We ran MACE-MPA-0+D3(BJ) (machine-learned potential) on Ga1 In2 O6 Y1 in R3 and found that its incompressibility is 154 GPa.

When Mo1 O12 W3 in P4mm (under 8 GPa) is calculated with DFT-PBEsol, the volume is 13.3 Å^3/atom.